- KNO2 (space group No. 8): r2SCAN electronic contribution to the dielectric constant 2.05, lowest optical phonon frequency at Γ 87 cm^-1, highest phonon frequency at Γ with the non-analytical term correction 1361 cm^-1, lowest polar phonon frequency 87 cm^-1, static birefringence 0.49
- ZrO(SO4) (space group No. 119): r2SCAN electronic contribution to the dielectric constant 3.50, lowest optical phonon frequency at Γ 18 cm^-1, highest phonon frequency at Γ with the non-analytical term correction 1262 cm^-1, mean polar phonon frequency 135 cm^-1
- NaMgBO3 (space group No. 15): r2SCAN electronic contribution to the dielectric constant 2.61
- BiPaO4 (space group No. 166): r2SCAN electronic contribution to the dielectric constant 6.19, lowest optical phonon frequency at Γ 51 cm^-1, highest phonon frequency at Γ with the non-analytical term correction 593 cm^-1, mean polar phonon frequency 74 cm^-1